DFT results

Task: estimate the DFT (PBEsol) result for magnesium lead mercury telluride (MgPb2Hg2Te5) (space group Imm2) (remark: doubtful).
Answer: harmonic mean of the directional hole effective masses 0.534 mₑ